## the reactant complex of the gas-phase protolysis IrCl3 + CH3CH(CH3)OH → Ir(CH3CH(CH3)O)Cl2 + HCl, triplet
ωB97X-D3(BJ) results
Ir-Cl distance (bond that the reaction breaks): 2.26 Å
Ir-Cl Mayer bond order (bond that the reaction breaks): 0.91
H-O distance (bond that the reaction breaks): 0.97 Å
H-O Mayer bond order (bond that the reaction breaks): 0.92
Ir-O distance (bond that the reaction forms): 2.07 Å
Ir-O Mayer bond order (bond that the reaction forms): 0.43